DFT results

LiY2IrO6 (space group P2_1/c) by r²SCAN shifted to the HSE06 gap => computed absorption onset energy minus bandgap 0.08 eV, energy at which direct absorption first reaches 10 per micrometre 1.68 eV, 589 nm absorption coefficient due to k-conserving transitions 16 per μm, maximum theoretical PV efficiency for a 0.5-micrometer-thick absorber (direct absorption only) 27.0 %
cubic perovskite barium ruthenate (space group Pm-3m) by r2SCAN => ε″ (interband, 0.5 eV) 3.8, ε″ (interband, 0.75 eV) 2.0, ε″ (interband, 1 eV) 1.2, ε″ (interband, 1.25 eV) 0.79, ε″ (interband, 1.5 eV) 0.69, ε″ (interband, 2 eV) 1.2
Nb5Sb4 (space group I4/m) by r2SCAN => mean Bader atomic volume of niobium 16.8 Å^3, mean Bader atomic volume of antimony 27.3 Å^3
Sr2Mg12Sn7 (space group P-3) by r2SCAN (remark: metallic, and in good metals electrons carry most of the heat) => B/G ratio 1.53, longitudinal speed of sound 4.56 km/s, transverse wave speed cT 2.69 km/s, mean acoustic wave velocity 2.99 km/s, Debye temperature θD 301 K, lower limit of lattice thermal conductivity 0.63 W m-1 K-1
In3SeCl7 (space group P3m1) by r²SCAN+rVV10 => electron effective mass mn* (density of states) 0.42 m_e, effective density of states for electrons at T = 300 K 6.8e+18 per cm³, gap to the next-higher conduction band 0.27 eV, hole eff. mass 5.9 m_e, hole DOS mass mdh 9.6 m_e, effective density of states for holes at T = 300 K 7.4e+20 per cm³
TlGeCl2F (space group P21/m) by r²SCAN+rVV10 => n(Tl 6s) per atom summed over filled states 2.0, mean energy of the filled thallium 6s states measured from the valence band edge -3.15 eV, n(Tl 6p) per atom summed over filled states 0.5, mean energy of the filled thallium 6p states measured from the valence band edge -2.70 eV, n(Ge 4s) per atom summed over filled states 1.7, mean energy of the filled germanium 4s states measured from the valence band edge -5.05 eV
Cr3GaC (space group Pm-3m) by r2SCAN => magnetisation μ0M 1.39 T, spin polarization at the Fermi level -1 %
MgZn4Ga2 (space group P-1) by r2SCAN => ρ × λ (worst axis) 17.4 ×10⁻¹⁶ Ω m²
CaNi5In7 (space group Imm2) by r2SCAN => CIE L* 76, colour parameter a* 1, b* coordinate in CIELAB colour space -1, C*ab 2
PrAgOSe (space group P4/nmm) by r2SCAN => average QTAIM charge of Ag 0.25 e, average QTAIM charge of Pr 2.12 e, average QTAIM charge of O -1.39 e, average QTAIM charge of Se -0.98 e
CsAcGeO4 (space group P2_1/m) by r²SCAN shifted to the HSE06 gap => long-wavelength limit of the optical refractive index n∞ 1.73, clamped-ion dielectric permittivity ε(∞) 2.99, n(589 nm) 1.75, Δn (long-wavelength limit) 0.041, birefringence value (Δn) at λ = 589 nm 0.043, Vd 48
HfRuGa (space group P-62m) by r2SCAN => n(Hf 5d) per atom summed over filled states 2.9, occupied Hf 5d band centre relative to EF -2.48 eV, n(Ru 4d) per atom summed over filled states 7.4, occupied Ru 4d band centre relative to EF -2.30 eV, n(Ga 4s) per atom summed over filled states 1.1, occupied Ga 4s band centre relative to EF -6.96 eV
lead(II) sulfide (space group P6_3/mmc) by r²SCAN+rVV10 => energy separation between the two highest valence bands 2.02 eV
ScMg3 (space group Fm-3m) by r2SCAN => abs. cross section per particle volume (small sphere in water, 400–700 nm) 20 μm²/μm³, abs. cross section per particle volume (small sphere in water, 700–1350 nm) 4.6 μm²/μm³
Ba2PtRhO6 (space group C2/m) by r2SCAN => magnetic moment 0.10 μ_B/atom
Ba20Ru11IrO48 (space group Pm) by r2SCAN => hole effective mass along b 3.9 m_e